Simulation summary

Task: estimate the ωB97X-D3(BJ) result for gaseous RuCl3(NH2)⁻ (quartet, anion of: amidotrichlororuthenium) (remark: a ground state's spin is unsure).
Answer: shortest Ru-Cl distance (center to ligand) 2.302 Å, longest Ru-Cl distance (center to ligand) 2.322 Å, Ru-N distance 1.930 Å, smallest Cl-Ru-Cl angle 93 degrees, largest Cl-Ru-Cl angle 173 degrees and smallest Cl-Ru-N angle 86 degrees